Calculated properties

1. the reaction Al(acac)I* → AlI* + acac* on Al/Ni-terminated NiAl(110), acac: acetylacetonate: harmonic transition-state theory on optB88-vdW//rev-vdW-DF2 (remark: the same calculation in rev-vdW-DF2 missed its lab check on barriers) log₁₀ of the forward rate constant kf (s⁻¹) at 200 °C 1.0, log₁₀ of the forward rate constant kf (s⁻¹) at 300 °C 3.0, log₁₀ of the forward rate constant kf (s⁻¹) at 400 °C 4.4, log10(k_rev/s⁻¹) at 300 °C, per site at unit coverages 11.9
2. clean Si(001) 2×1, reaction Ge2H6(g) → Ge2H5* + H* (dissociative adsorption) at neighbouring atoms of two dimers in one row (bare Ge and bare Ge), 2.36 nm² surface cell: rev-vdW-DF2//r2SCAN+rVV10 (remark: r2SCAN+rVV10 missed its lab check on barriers) forward reaction barrier from the adsorbed state 0.33 eV, apparent barrier referenced to separated reactants -0.26 eV, Ea,rev 1.31 eV
3. indium gallium zinc oxide (InGaZnO4) [P2/m, no. 10], substitutional silver impurity at the gallium site, Ga and Zn ordered in rows, charge -1, spin 1/2, about Cs symmetry, nucleus: Zn with 5 O at 2.00 to 2.13 Å, 3.12 Å from the atom with the most spin, mean of 2 alike: HSE06 (remark: the isotropic part lacks core polarization) isotropic hyperfine coupling constant of ⁶⁷Zn -4.71 MHz, b(⁶⁷Zn) (hyperfine convention A∥ = a + 2b) 0.11 MHz
4. pristine Ru(0001) compared to β-Si3N4(0001) bearing OH (6.0 nm⁻²) and NH (6.0 nm⁻²), initial uptake of bis(ethylcyclopentadienyl)ruthenium after the inhibitor acetylacetone (enol) (100 Pa; a layer with a one-molecule gap in each cell wherever it stays), P_prec = 10 Pa: transition-state theory on rev-vdW-DF2//r2SCAN+rVV10 (no better than guessing on published processes) (remark: this method missed its lab check on sticking probabilities; first steps on ideal surfaces, not a film's selectivity; the slab has a lower form; this approach missed its lab check on selectivity; uptake on Ru(0001) may be too high) log₁₀ of the uptake-rate ratio of Ru(0001) to hydroxylated Si3N4 at 150 °C 20.7, log₁₀ of the uptake-rate ratio of Ru(0001) to hydroxylated Si3N4 at 250 °C 15.5, log₁₀ of the uptake-rate ratio of Ru(0001) to hydroxylated Si3N4 at 350 °C 12.0
5. carbon-doped ZrO2 in the polar Pca2_1 phase, C on 3.12% of cation sites, σ = 0, Zr31CO64 SQS (one configuration), homogeneous P reversal through P4_2/nmc: LDA (remark: not checked against measurements) energy barrier for polarization reversal 84.3 meV per formula unit, energy difference between the reversed and initial states at fixed dopant positions 0.0 meV per formula unit, switched charge density along c divided by two (Ps) 53.4 μC cm⁻²
6. freestanding Hf0.5Zr0.5O2 membrane with (010) faces and 7 cation layers, derived from the polar oIII polymorph (Pca2_1), Ps along c, interleaved Hf and Zr atomic layers, nothing adsorbed: r2SCAN+rVV10 (remark: not checked against measurements) cation layer 7 effective coordination number (layers numbered from the higher-vacuum-level side) 5.4
7. rock-salt magnesium monoxide, interstitial chlorine atom: r2SCAN (remark: the guest may have taken a host atom's site) nearest-neighbour Cl–Mg distance, charge state +1 2.32 Å
8. isolated system of one neutral technetium atom and one neutral lanthanum atom, Φ = V/VC, with VC the bare-nucleus Coulomb repulsion, lowest electronic state found: scalar-relativistic r2SCAN (remark: not checked against measurements) screening function φ(0.35 Å) 0.0890, screening function φ(0.4 Å) 0.0702, screening function φ(0.45 Å) 0.0569, screening function φ(0.5 Å) 0.0467, screening function φ(0.6 Å) 0.0316, screening function φ(0.7 Å) 0.0212
9. B4 zinc monoxide, interstitial nitrogen atom, charge +1, Cs symmetry, local vibrational mode: the highest of 2, mainly a stretch of O-N: r2SCAN (remark: its lab check passed, but had no case like this) harmonic frequency 1420 cm⁻¹, localised-mode wavenumber in the harmonic approximation for ¹⁵N rather than ¹⁴N on the defect's N site 1395 cm⁻¹, ¹⁸O-labelled mode wavenumber in the harmonic approximation (label replacing one ¹⁶O at 1.26 Å from the N of the defect) 1382 cm⁻¹
10. bare GaN (10-10) substrate, C atom (in C2H3O2; bonded to 2 O and C) of reacted acetic acid (split into C2H3O2 (on Ga) and H (on N)), adsorbate coverage of 1.01 per nm²: HSE06 ΔSCF on r2SCAN+rVV10 geometries (remark: not checked against measurements; other products may be lower; less sure, as electrons probably drifted into a level that the hole pulls down) C 1s binding energy minus that of C bonded to 2 O and C in gaseous AcOH -1.46 eV
11. aqueous reaction Si(OH)2(OSiH3)(C(CH3)3) + H2O → Si(OH)3(C(CH3)3) + SiH3(OH), undissociated solutes at 1 mol L⁻¹ in pure water, no explicit solvent molecules: DLPNO-CCSD(T)/CBS//B3LYP-D4 plus ωB97M-V/SMD solvation (remark: checked against only a few measurements) free-energy change ΔG from reactants to products at 25 °C 7.7 kJ/mol
12. ligand substitution in water (HPO4²⁻ + [La(H2O)9]³⁺ ⇌ [La(HPO4)(H2O)7]⁺ + 2 H2O), ligand, in any protonation state: phosphate: PBE0-D3(BJ)/SMD//B3LYP-D4 with 12 explicit outer waters (remark: the same calculation in ωB97M-V/SMD missed its lab check; the method's mean absolute error on like measurements is 2.2 log units) log10 of the association constant at 25 °C 6.5
13. gas-phase reaction Co(iPr-amd)2 + HF → CoF(iPr-amd) + HiPr-amd, iPr-amd: N,N'-diisopropylacetamidinato: ωB97M(2)//PBE0-D3(BJ) (remark: not checked against measurements) reaction enthalpy at 298 K 34.5 kJ/mol
14. HCl adsorbed on Ir(111): rev-vdW-DF2 (remark: this method missed its lab check on binding energies) Gibbs free energy change on adsorption (harmonic) at 200 °C and 10 Pa 0.68 eV, Gibbs free energy change on adsorption (harmonic) at 300 °C and 10 Pa 0.86 eV, Gibbs free energy change on adsorption (harmonic) at 400 °C and 10 Pa 1.05 eV
15. a shorted capacitor of tetragonal (P4mm) BaTiO3 (001) between V(001) electrodes, 16 cation planes thick, ending in TiO2 below and BaO above, bcc V strained to fit the film, abrupt single-domain model, polarized away from the top interface, reached by spontaneous reversal from the opposite polarity, planes counted from the interface that the polarization points away from: r2SCAN+rVV10 (remark: not checked against measurements; the electrode is strained by up to 5.9%) layer-resolved density of states at EF for cation layer 13 0.0033 per eV per cation, layer-resolved density of states at EF for cation layer 14 0.23 per eV per cation, layer-resolved density of states at EF for cation layer 15 0.0080 per eV per cation, layer-resolved density of states at EF for cation layer 16 0.85 per eV per cation
16. clean ruthenium (0001) surface, p-toluidine adsorbed, 1.01 nm² supercell: RPBE//r2SCAN+rVV10 (remark: not checked against measurements) adsorption energy of the intact molecule, negative when bound -0.76 eV
17. bixbyite diindium trioxide, substitutional sulfur impurity at the oxygen site, total spin moment of 0 μB in the +4 charge state and 1 μB in the +3 charge state, with a metastable structure in the +4 charge state: r2SCAN (remark: the same atoms are lower as another defect; one charge is never the lowest (negative U); one vibration describes it poorly; one charge would lose its carrier to a band; the carrier changes its orbital on the way; from an extrapolated curve; such barriers missed their lab check, and real ones can be far lower) height of the crossing point above the initial-state minimum in the configuration coordinate diagram, electron capture at q = +4 0.09 eV, non-radiative electron-capture barrier by Marcus theory, starting from charge state +4 0.05 eV
18. cerium-doped Hf0.5Zr0.5O2 in the polar Pca2_1 phase, Ce on 6.25% of cation sites, (001) film, εxx = εyy = -1%, single SQS cell (Hf15Zr15Ce2O64), lowest unconstrained switching pathway found, 32 f.u. switched: LDA (remark: not checked against measurements) energy barrier for polarization reversal 37.3 meV per formula unit
19. reaction HN(CH3)2* → N(CH3)2* + H* on Si-terminated tetragonal MoSi2(112) precovered with 2.4 N(CH3)2 per nm², surface cell area 1.24 nm²: rev-vdW-DF2 (remark: this method missed its lab check on clean surfaces' barriers) activation energy from the adsorbed reactant 1.09 eV, Ea of the reverse step, with the products adsorbed apart as the reference 1.25 eV, ΔΔE_TS (covered − clean, each vs. gas phase) 0.19 eV
20. Ta2Si [I4/mcm], Ta on Si's site paired with interstitial Si, lowest such form found: r2SCAN relaxation volume V_rel calculated with a supercell of 96 lattice sites 27.2 Å^3, Q_Bader(Ta), antisite -0.19 e, QTAIM charge of the Si interstitial atom -0.63 e
21. β-Si3N4(0001) covered with NH2 (6.0 nm⁻²) and NH (6.0 nm⁻²), band of the Si-C stretch of CH3 bonded to Si (mixed with the skeletal bend at Si bonded to C and three N; rock of CH3 bonded to Si; the lower in wavenumber of 2 such; one mode per cell) at the reacting site after the step N-H* + SiMe2(NMe2)2 → N-SiMe(NMe2)2* + CH4, cell area 1.5 nm²: PBEsol (remark: not checked against measurements; the product may have lower forms) IR intensity per cell with the field normal to the surface 3.9 km/mol
22. an O vacancy with added 2 Cl near the interface of amorphous Al2O3 on amorphous InGaZnO4, 0.6 Å into the amorphous Al2O3 from interface 1: HSE06 (remark: one site in one model; a metastable level; the glass itself may hold the carrier; this method missed its lab check) trap energy ET − EV for the +1/0 transition, with respect to the a-InGaZnO4 valence band 0.57 eV
23. amorphous SiO2 with 4.1 OH per nm², reaction O-H* + SiH2(NEt2)2 → O-SiH2(NEt2)* + HNEt2 (SiH2(NEt2)2 = bis(diethylamino)silane) at a full inhibitor layer of (dimethylamino)trimethylsilane (bound by SiMe3(NMe2) + H* → SiC3H9* + C2H7N; 2.8 per nm²), less one molecule per cell,, 1.45 nm² cell, gas at 10 Pa: transition-state theory on HSE06-D3(BJ)//r2SCAN+rVV10 (remark: not checked against measurements; one patch of a glass that a learned potential made; the slab has a lower form; with estimated vibrations) log₁₀ of the net reaction rate per surface site (s⁻¹) at 150 °C, side reactions ignored -2.6, log₁₀ of the net reaction rate per surface site (s⁻¹) at 250 °C, side reactions ignored -2.8, log₁₀ of the net reaction rate per surface site (s⁻¹) at 350 °C, side reactions ignored -2.9
24. the gas-phase reaction MoCl(NMe2)4 → MoCl(NMe2)3 + NMe2: a collision-limit estimate on ωB97M-V//PBE0-D3(BJ) (remark: not checked against measurements) upper bound on log10(k∞/s⁻¹) at 200 °C 1.0, upper bound on log10(k∞/s⁻¹) at 300 °C 4.1, upper bound on log10(k∞/s⁻¹) at 400 °C 6.3